First-principles data

[r2SCAN+rVV10] CuAlTe2(110)/AgInSe2(110) interface (remark: not checked against measurements): ΔE_v (CuAlTe2 relative to AgInSe2) = 0.65 eV, ΔE_c (CuAlTe2 relative to AgInSe2) = 1.87 eV